Computed values

[r²SCAN+rVV10] tetragonal RbRh₂Sb₂ (I4/mmm): shear modulus = 27 GPa, Young's modulus = 67 GPa
[r2SCAN] hexagonal Zr₂CBi (P6₃/mmc), no spin: energy of formation = -0.76 eV/atom
[DD-r²SCANH with spin-orbit coupling] rhombohedral Ba₄PtO₆ (R3̄c): calculated band gap = 4.13 eV
[r2SCAN] hexagonal Y₁₀Pb₃Sn₃ (P6̄2m): energy of formation = -0.81 eV/atom
[r2SCAN] VRuP2 (P21/m): volume = 13.6 Å³/atom
[r2SCAN] Bi2SiO5 (Cmc21): electronic permittivity = 4.56, lowest optical vibration at Γ = 54 cm⁻¹, highest vibration at Γ, with the longitudinal shift = 1076 cm⁻¹
[HSE06] tetragonal CsCaP (P4/nmm): calculated least direct gap = 2.64 eV, calculated band gap with spin-orbit coupling = 2.38 eV
[r2SCAN] cubic Eu₃InO (Pm3̄m), (210)-oriented surface: surface energy = 0.84 J/m2
[r²SCAN+rVV10] tetragonal BaPt₂In₂ (I4/mmm): energy of formation = -0.77 eV/atom
[HSE06] monoclinic BaPbI₄ (C2/m): calculated band gap = 3.36 eV
[rev-vdW-DF2] rhombohedral BiSbTeSe₂ (R3m): energy of formation = -0.28 eV/atom
[HSE06] tetragonal AgZn₂InS₄ (I4̄2m): net moment = 0.00 μB/atom
[r²SCANh] tilasite (CaMg(AsO₄)F): energy of formation = -2.75 eV/atom
[r2SCAN] orthorhombic Sc₂Mn₃Co (Cmcm), (010)-oriented surface: work function = 3.52 eV
[r²SCAN+U] monoclinic Li₂MnF₄ (C2/c): calculated band gap = 4.15 eV
[r2SCAN] Cu6CdO8 (Fm-3m), (111) surface: surface energy = 0.67 J/m2
[r2SCAN] Zr3AgN (Cmcm), elements: metals: energy of the cheapest swap of two unlike atoms = 2.89 eV
[r2SCAN] KMg2Au3 (Cmcm), (201) surface: work function = 3.47 eV
[r²SCAN+rVV10] Eu2Y (P63/mmc): bulk modulus = 24 GPa
[r²SCAN+rVV10] trigonal Bi₂Ge₂Se₅ (P3̄m1), orbitals: Bi Ge Se: calculated band gap of a free layer = 0.85 eV
[HSE06] scheelite-type AgTcO₄: complexity factor of the electrons in HSE06 = 1.9, electron mass in HSE06, in the lightest direction = 1.15 mₑ, electron mass in HSE06, in the heaviest direction = 2.48 mₑ, least vertical distance from the electrons' band to the next, near its edge, in HSE06 = 0.29 eV, assured complexity factor of the electrons in HSE06 = 1.9, assured density-of-states mass of the electrons in HSE06 = 2.15 mₑ
[r²SCAN+rVV10] triclinic Ag₃BiSe₄ (P1̄): volume = 24.1 Å³/atom
[r2SCAN] triclinic Gd₈Ga₇BO₂₄ (P1̄), (011̄)-oriented surface (remark: perhaps lowered by a distortion): surface energy = 1.18 J/m2
[r²SCAN+rVV10] monoclinic AgInSeS (Cc): net moment = 0.00 μB/atom
[r2SCAN] Mn2V3O8 (C2/m), (111) surface: surface energy = 0.83 J/m2
[r²SCAN+rVV10] Ti3P-type Ta₃Ge: bulk modulus = 218 GPa
[r2SCAN] tetragonal Au₅InSi (P4/mmm), (112)-oriented surface: work function = 4.74 eV
[PBEsol] tetragonal Ti₂ZnAl (P4/mmm), (110)-oriented surface: surface energy = 1.90 J/m2
[PBEsol] tetragonal Ta₅Re₃ (P4/mmm), compare: elements: volume in PBEsol = 16.34 Å³ per atom, formation energy in PBEsol = -0.364 eV per atom
[r2SCAN] tetragonal Y₂SiTe (I4₁/amd): volume = 27.5 Å³/atom
[r2SCAN] trigonal CoGa₁₅Si₁₆O₄₈ (P31m) (remark: the magnetic order is undecided): largest atomic moment = 2.16 μB, magnetisation = 0.03 T, lead of parallel spins over the best other order = 0.0 meV per magnetic atom
[r2SCAN] orthorhombic YGa (Cmcm): bulk modulus = 72 GPa